Formula, Symmetry, Case, Method, Remark, Result
Ru2Si, P-62m, -, LDA, -, mean density of states in a window of roughly ±0.2 eV centred on E_F 0.777 states/eV per atom
rhombohedral BaSb2Al2O7, "R32, rhombohedral", uniaxial strain ε = +2.4% along [11-20], PBEsol, -, computed band-gap energy 3.30 eV
trigonal lithium barium calcium arsenide (Li2BaCaAs2), "P-3m1, trigonal", -, MS1, -, hole effective mass m_h* harmonically averaged over directions 0.242 m0
rhombohedral titanium gallium carbide (Ti2GaC), "R3m, rhombohedral", -, TM, -, mean density of states in a window of roughly ±0.2 eV centred on E_F 0.321 states/eV per atom; mean Fermi velocity ⟨v_F⟩ 4.471 10⁵ m/s
trigonal magnesium zinc oxide (Mg5ZnO6), "P-3m1, trigonal", 20 GPa, HSE06, -, computed band-gap energy 6.17 eV
trigonal BeZnSeTe, "P3m1, trigonal", 1 GPa, PBEsol, without LO-TO splitting, highest-frequency Γ mode without LO–TO splitting 520 1/cm
hexagonal Sc-Cd compound ScCd2, "P6/mmm, hexagonal", -, PBEsol, -, Debye temperature from elastic wave velocities 280.6 K
trigonal Ba-Ca-Mg-In compound BaCaMg2In2, "P-3m1, trigonal", -, PBEsol, -, C33 46.86 GPa; C44 17.50 GPa; directionally averaged bare plasma frequency 3.229 eV; unscreened plasma energy in the basal plane 3.311 eV; Drude plasma frequency for light polarized along c 3.061 eV; ρ × λ (directional average) 23.95 10⁻¹⁶ Ω m²
tetragonal Lu-Zr-Rh compound Lu2ZrRh, "P4/mmm, tetragonal", -, PET-OMat-S (machine-learned potential), -, "C44 43.69 GPa; Poisson's ratio ν_H in the Hill approximation 0.314; polycrystalline longitudinal elastic wave velocity v_l 3.588 km s⁻¹; speed of sound (shear waves, polycrystal) 1.868 km s⁻¹; Debye temperature from elastic wave velocities 220.4 K"
orthorhombic Sc-Ag-Al-Ga compound Sc4Ag4AlGa3, "Imm2, orthorhombic", -, MACE-MPA-0 (machine-learned potential), doubtful: the cell and its end members may not have kept one structure, ScAgGa–ScAgAl mixing energy (P-6m2 endmembers as reference) -0.274 meV per atom
cubic lithium yttrium rhodium antimonide (LiYRhSb), "F-43m, cubic", -, optB88-vdW, -, "Poisson's ratio ν_H in the Hill approximation 0.295; polycrystalline longitudinal elastic wave velocity v_l 4.707 km s⁻¹; speed of sound (shear waves, polycrystal) 2.537 km s⁻¹; Debye temperature from elastic wave velocities 318.1 K"
rhombohedral AlBP2, "R3m, rhombohedral", uniaxial strain ε = -1% along [0001], LDA, -, strain energy 1.381 meV per atom; uniaxial tensile stress (negative in compression) -2.763 GPa
MgSb2C2, P-3m1, -, PET-OMat-S (machine-learned potential), without LO-TO splitting, highest-frequency Γ mode without LO–TO splitting 610 1/cm
KIF2, P63/mmc, -, r2SCAN, -, atomic volume 25.8 A^3/atom
MoCo, P4/mmm, +1% biaxial strain in the (001) plane, r2SCAN, -, mean density of states in a window of roughly ±0.2 eV centred on E_F 0.581 states/eV per atom; mean Fermi velocity ⟨v_F⟩ 5.724 10⁵ m/s; strain energy 3.858 meV per atom; mean in-plane normal stress in the tension-positive convention 4.683 GPa
tetragonal cesium magnesium hydride (Cs2MgH4), "I4/mmm, tetragonal", "+1.6% strain along the [100] axis, no transverse cell relaxation", SevenNet-l3i5+D3(BJ) (machine-learned potential), without LO-TO splitting, highest-frequency Γ mode without LO–TO splitting 1029 1/cm
orthorhombic Sr-Cd-In compound SrCdIn, "Imm2, orthorhombic", -, SevenNet-0 (machine-learned potential), -, atomic volume 30.0 A^3/atom
RuNO2F6, Cmmm, at 4.5 GPa, HSE06+D3(BJ), -, largest atomic spin magnetic moment 1.865 μB
monoclinic Ag2HgGeS3Te, "Cm, monoclinic", "+3% biaxial strain in (001), no Poisson relaxation", HSE06, -, computed minimum direct band gap 0.838 eV; strain energy 12.99 meV per atom; mean in-plane normal stress in the tension-positive convention 2.656 GPa
trigonal Cd5ZnS5Se, "P3m1, trigonal", -, PBEsol, without LO-TO splitting, highest-frequency Γ mode without LO–TO splitting 317 1/cm
orthorhombic calcium arsenide (CaAs2), "Cmcm, orthorhombic", -, PBEsol, -, relative energy E_rel (reference: P21/m structure) 31.45 meV per atom
Hg3SSeTe, P3m1, -, B1WC, -, computed band-gap energy 0.00 eV
monoclinic Nb4VCrC2N4, "Cm, monoclinic", -, HSE06, -, heat of formation -0.68 eV per atom
Ga3BP4, R3m, +2% uniaxial strain along [0001], GW (G0W0@HSE06), -, computed minimum direct band gap 1.902 eV